Calculated properties

formula  space group  case  theory  remark  result
fluorite-type CoSi₂  -  neutral antisite Si on the Co sublattice, in the silicon-rich limit, using a cell of 24 atoms  TPSS  doubtful: it includes the strain energy of another functional's geometry  formation enthalpy 1.1 eV
TiTaWN₃  P3m1  O replacing N (next to 3 Ta and 3 W), site fraction 1/12  PBEsol  -  mean density of states in a window of roughly ±0.4 eV centred on EF 0.275 states/eV per atom
InGa3PAs3  Pm  -  PET-OMAD-S (machine-learned potential)  -  volume per atom 23 Å3/atom
InP  -  (110) surface slab, around 8 angstroms thick, outermost phosphorus swapped out for antimony  PBEsol  -  E_vac − E_CBM 3.7 eV
tetradymite-type Sb₂SeTe₂  -  neutral vacancy on the Se sublattice, supercell of 35 atoms  PBE+D3(BJ)  -  mean radial displacement of the defect's first coordination shell (positive outward) -0.116 Å; maximum host-atom displacement 0.117 Å
(010)-oriented Al₅GaSb₆ surface  Cm  slab thickness = 6.6 Å  PET-OMat-S (machine-learned potential)  -  surface energy per unit area 0.6 J/m²
ordered W₀.₅Mo₀.₅O₃  Amm2  -  LDA  doubtful: the gap is so narrow that the bands may be crossed or inverted  calculated E_gap 0.1 eV
WGeSi  Fmm2  neutral antisite Si on the Ge sublattice (next to 1 Ge, 4 Si and 5 W), supercell of 27 atoms  PBE  -  mean density of states in a window of roughly ±0.4 eV centred on EF 0.208 states/eV per atom
(112̄0)-oriented ordered In₀.₂₅Ga₀.₅Sc₀.₂₅N surface  P3m1  slab thickness = 5.0 Å  r²SCAN+SOC  doubtful: it includes the strain energy of another functional's geometry  surface energy per unit area 1.6 J/m²
GaS  -  freestanding sheet  PBE  -  max. Γ phonon freq. (computed cell) 357.7 1/cm
(110)-oriented half-Heusler TaFeSb surface  F4̄3m  slab thickness = 10.5 Å  r²SCAN  doubtful  mean nearest-neighbour distance 2.482 Å; vertical distance between the film's topmost and bottommost nuclei 8.726 Å; minimum interatomic distance 2.404 Å
InAl2N3  P3m1  (11-20) surface, 6.5 Å film  HSE06@PBE  -  calculated E_gap 2.2 eV
GeTe  -  Sb replacing Ge in a sheet, doped with 5.56% antimony  PBE  -  calculated largest gap near EF 0.685 eV; calculated electronic gap between occupied and empty levels 0.000 eV
ScAlN2  Pna21  (010) surface, 6.8 Å film  r²SCAN+rVV10  -  calculated E_gap 2.9 eV
ScInAlN₃  P3m1  Pb replacing In, site fraction 1/4  MACE-MPA-0 (machine-learned potential)  -  energy of substitution 2.2 eV
(010)-oriented ordered Hg₀.₇₅Zn₀.₂₅Se₀.₅Te₀.₅ surface  Cm  slab thickness = 8.7 Å  PBEsol  -  calculated minimum direct energy gap 0.758 eV